First-principles data

With HSE, we obtain for AsBiLu2 in R-3m, rhombohedral (on the lattice of La2AsBi) a min. optical phonon freq. at Γ (imag. as negative) of 43.71 cm⁻¹.